Simulation summary

## triclinic SrSiO3 (space group P-1), N_i defect
r2SCAN meta-GGA results
volume that one added N atom takes up: 15.3 Å³
change of the cell's net moment with one N atom added: 1 μB

## cubic V2SiO7 (space group Pa-3), N_i defect
r2SCAN meta-GGA results
remark: with one O atom pushed out of its site
volume that one added N atom takes up: 2.8 Å³

## monoclinic Gd2Si2O7 (space group P21/c), N_i defect
r2SCAN meta-GGA results
remark: with one O atom pushed out of its site
volume that one added N atom takes up: 7.5 Å³

## NiZnSb (space group F-43m), interstitial N
r2SCAN meta-GGA results
volume that one added N atom takes up: 14.2 Å³
change of the cell's net moment with one N atom added: 0.00 μB

## triclinic CuGe12Si16P3 (space group P1), N_i defect
r2SCAN meta-GGA results
volume that one added N atom takes up: 4.0 Å³
change of the cell's net moment with one N atom added: 0.00 μB

## tetragonal ordered Ge0.5Si0.5S2 (space group I-4), N_i defect
r2SCAN meta-GGA results
volume that one added N atom takes up: 19.9 Å³
change of the cell's net moment with one N atom added: 1 μB

## monoclinic Na2CdGe2Se6 (space group Cc), N_i defect
r2SCAN+rVV10 results
volume that one added N atom takes up: 7.8 Å³
change of the cell's net moment with one N atom added: 1 μB

## GaGe2Sb (space group I-42d), interstitial N
r2SCAN+rVV10 results
volume that one added N atom takes up: 7.4 Å³
change of the cell's net moment with one N atom added: 0.00 μB